Calculated properties

ωB97X-D3(BJ) gives the gas-phase ligand exchange CuCl + Si2H6 → CuH + SiH3SiH2Cl a Δ‡S at 298 K and 1 bar (singlet PES, referenced to separated reactants) of -136.4 J/(mol K) and a zero-point energy correction to the activation enthalpy from separated reactants (singlet pathway) of 1.9 kJ mol⁻¹.